First-principles data

1. gas-phase dissociative electron attachment e⁻ + GeH3(vinyl) → GeH2(vinyl)⁻ + H: r2SCAN-D4//ωB97X-D3(BJ) (remark: not checked against measurements) Eth (thermochemical, 0 K) 1.84 eV
2. electron-induced ion-pair dissociation of gaseous Fe(CO)₃ into CO⁺ and Fe(CO)₂⁻: CCSD(T)//ωB97X-D3(BJ) (remark: not checked against measurements; spin-contaminated; a ground state's spin is unsure) Eth (thermochemical, 0 K) 14.52 eV
3. the gas-phase dissociative electron attachment e⁻ + NiO → Ni⁻ + O: CCSD(T)//ωB97X-D3(BJ) (remark: not checked against measurements; some of this molecule's thresholds have a large triples correction) Eth (thermochemical, 0 K) 2.90 eV
4. H-loss channel forming TiHCl⁻ in DEA to gaseous TiH₂Cl: r2SCAN-D4//ωB97X-D3(BJ) (remark: not checked against measurements; a ground state's spin is unsure) Eth (thermochemical, 0 K) 1.46 eV